Computed values

1. MoPd5 (space group Cmmm), neutral Mo vacancy, 36-atom cell, Mo-rich: DFT (PBEsol) formation energy E_f 1.43 eV
2. NbVC (space group P3m1), neutral carbon-site vacancy (v_C) (next to 6 V), 36-site supercell, all Δμ = 0 relative to the elemental phases: DFT (PBEsol) formation energy E_f 3.00 eV
3. La2Ir3AgGa4 (space group P-4m2), neutral interstitial iridium (Ir_i), 30-site supercell, all Δμ = 0 relative to the elemental phases: SevenNet-l3i5 (machine-learned potential) formation energy E_f 0.83 eV
4. TiNb4TaC6 (space group P1), neutral Nb vacancy (site 4 of 4), 36-atom cell, from the pure elements: BEEF-vdW (remark: doubtful: it includes the strain energy of another functional's geometry) formation energy E_f 4.76 eV
5. ordered Ba0.75Sr0.25Au (space group Im-3m), neutral gold-site vacancy (VAu), 32-site supercell, all Δμ = 0 relative to the elemental phases: DFT (r2SCAN) formation energy E_f 1.31 eV
6. Ruddlesden-Popper K3Cu2F7, neutral potassium-site vacancy (VK) (12-fold site), 24-site supercell, all Δμ = 0 relative to the elemental phases: SevenNet-0 (machine-learned potential) formation energy E_f 4.58 eV
7. SrPd3Au2 (space group P6/mmm), neutral Sr vacancy, 36-atom cell, from the pure elements: DFT (r2SCAN) formation energy E_f 4.72 eV
8. Au5AgGa (space group P4/mmm), neutral gallium on the silver site (GaAg), 28-site supercell, all Δμ = 0 relative to the elemental phases: r²SCAN+SOC (remark: doubtful: it includes the strain energy of another functional's geometry) formation energy E_f 0.14 eV
9. B3P2Sb (space group P3m1), neutral phosphorus-site vacancy (VP) (site 4 of 4), 48-site supercell, all Δμ = 0 relative to the elemental phases: MACE-MPA-0 (machine-learned potential) (remark: doubtful: the cell, or its vacuum, may be too small for this result) formation energy E_f 3.13 eV
10. ordered Cd0.75Zn0.25Se0.5Te0.5 (space group Pmm2), neutral interstitial tellurium (Te_i), 32-site supercell, all Δμ = 0 relative to the elemental phases: BLYP+D3 (remark: doubtful: it includes the strain energy of another functional's geometry) formation energy E_f 1.80 eV
11. BaIn4Sb2 (space group C2/m), neutral indium-site vacancy (VIn) (6-fold site), 28-site supercell, all Δμ = 0 relative to the elemental phases: DFT (LDA) (remark: doubtful: it includes the strain energy of another functional's geometry) formation energy E_f 0.69 eV
12. KGdPdO3 (space group C2/m), neutral interstitial palladium (Pd_i), 36-site supercell, all Δμ = 0 relative to the elemental phases: SevenNet-0 (machine-learned potential) formation energy E_f 1.85 eV
13. BaPtPdIn2 (space group P4/nmm), neutral indium-site vacancy (VIn) (4-fold site), 30-site supercell, all Δμ = 0 relative to the elemental phases: DFT (r2SCAN) formation energy E_f 1.90 eV
14. YSiTe3, neutral Si-on-Te antisite in a sheet, 40-atom cell, from the pure elements: DFT (PBEsol) formation energy E_f 3.19 eV
15. ordered Mg0.5Cd0.5S0.5Se0.5 (space group Cm), neutral selenium on the sulfur site (SeS) (next to 2 Cd and 2 Mg), 36-site supercell, all Δμ = 0 relative to the elemental phases: mBEEF (remark: doubtful: it includes the strain energy of another functional's geometry) formation energy E_f 0.30 eV
16. Ti4TaV3Si8 (space group Pmm2), neutral Ti vacancy (site 3 of 4), 32-atom cell, from the pure elements: DFT (PBEsol) formation energy E_f 2.03 eV